First-principles data

DFT-HSE06 run on MgSc2Sn2 (space group P4/mbm, #127), (100) surface, 3.7 Å thick film finished: calculated band gap = 0.00 eV
HISS run on ordered NbW0.5Mo1.5 (space group Cmmm, #65) finished: calculated band gap = 0.00 eV
HSE12 run on LaCoPdP2 (space group P4/nmm, #129) finished: calculated band gap = 0.00 eV
HISS run on Nb2Rh3Zn (space group P4/mmm, #123), (110) surface, 8.1 Å thick film finished: calculated band gap = 0.00 eV
DFT-HSE06 run on TaRh3 (space group R-3m, #166), (0001) surface, 4.4 Å thick film finished: calculated band gap = 0.00 eV
HISS run on Ir2CoPt (space group R3m) finished: calculated band gap = 0.00 eV
DFT-HSE06 run on KTiS2 (space group R3m, #160) finished: calculated band gap = 0.00 eV
HSE03 run on cubic CaZrF6 (space group Fm-3m), (110) surface, 12.0 Å film finished: calculated band gap = 7.67 eV
DFT-HSE06 run on caesium selenide (Cs2Se), (010)-oriented slab, about 10 Å thick, with thallium in place of the outermost cesium finished: calculated band gap = 2.63 eV
r²SCAN+D3(BJ)-ATM run on VPt (space group P4/mmm), (101) surface, 6.6 Å film finished: calculated band gap = 0.00 eV
DFT-HSE06 run on Zr5Te4 (space group I4/m, #87), (001) surface, 3.8 Å thick film finished: calculated band gap = 0.25 eV
HISS run on InVSe2 (space group P-6m2, #187), (11-20) surface, 9.8 Å thick film finished: calculated band gap = 0.00 eV
DFT-HSE06 run on HfNbPd, (100)-oriented slab, approximately 8 Å thick, indexed in the unit cell of the ordered structure finished: calculated band gap = 0.00 eV
SOGGA11-X run on Ca4Cu3AgTe4F4 (space group I-42m, #121) finished: calculated band gap = 4.23 eV
HSEsol run on scandium(III) telluride (Sc2Te3) (space group R-3, #148), (11-20) surface, 10.6 Å thick film finished: calculated band gap = 1.25 eV
DFT-HSE06 run on ordered SrSe0.75Te0.25 (space group I4/mmm, #139) (remark: doubtful: two programs disagree under PBEsol) finished: calculated band gap = 2.88 eV
HSEsol run on Ti3Pd3Ge2Si (space group P-62m, #189), (10-10) surface, 5.7 Å thick film finished: calculated band gap = 0.00 eV
DFT-r2SCAN run on MoPtPdNi (space group P4mm, #99), (110) surface, 5.7 Å thick film finished: calculated band gap = 0.00 eV
DFT-HSE06 run on MnP-type iridium monosilicide (space group Pnma, #62), (010) surface, 9.7 Å thick film finished: calculated band gap = 0.00 eV
r²SCAN+rVV10 run on CaNi4Si6 (space group I-42m, #121), (001) surface, 12.6 Å thick film finished: calculated band gap = 0.00 eV
DFT-PBEsol run on ZrMnIrSi (space group F-43m, #216) finished: calculated band gap = 0.56 eV
HSE03 run on Zr2Nb2Fe4As3P (space group Pm, #6) finished: calculated band gap = 0.00 eV
HSE06+D3(BJ) run on VTe4 (space group P4/nbm, #125), ultrathin sheet, 2-layer finished: calculated band gap = 0.00 eV
DFT-PBEsol run on BaIrAs2, (001)-oriented slab, around 11 Å in thickness, indices relative to the ordered structure's axes, outermost Ir exchanged for Ru finished: calculated band gap = 0.00 eV